{"compound": "AgAuSSe", "space_group": "R3m, No. 160", "method": "PET-OMat-S (machine-learned potential)", "volume [Å³ per atom]": 25}
{"compound": "RuTi", "system": "(110) film, about 9 Å thick, with Nb for the outermost Ti", "method": "PBEsol", "calculated band gap [eV]": 0.0}
{"compound": "FePCl", "space_group": "Pmn21", "method": "LDA", "calculated smallest direct gap [eV]": 0.588}
{"compound": "Nb4Ta2C3", "space_group": "C2/m", "system": "(110) surface, 9.2 Å film", "method": "PBE", "calculated band gap [eV]": 0.0}